First-principles data

At the PBEsol on HSE06 geometries level, a P atom occupying an Al lattice site (P_Al) in α-aluminum(III) oxide (R-3c) (charge -1, spin 1/2, about C3 symmetry, nucleus: Al with 6 O at 1.85 to 1.99 Å, 4.62 Å from the atom with the most spin, mean of 3 alike) shows a ²⁷Al quadrupolar coupling constant of 2.34 MHz and a local spin population from Voronoi analysis of 0.001 electrons.
According to HSE06 hybrid DFT, the vacancy–O complex (V_Al–O_N) in wurtzite aluminium nitride (charge +1, spin 3/2, about Cs symmetry, nucleus: Al with 4 N at 1.87 to 1.88 Å, 1.88 Å from the atom with the most spin, mean of 2 alike, the higher in isotropic coupling's size of 2 such) (remark: a state with opposed spins is lower; the ground state is unsure; the sign means little, as η is near 1) has a ²⁷Al quadrupolar coupling constant of -2.80 MHz and a η_EFG of 0.93.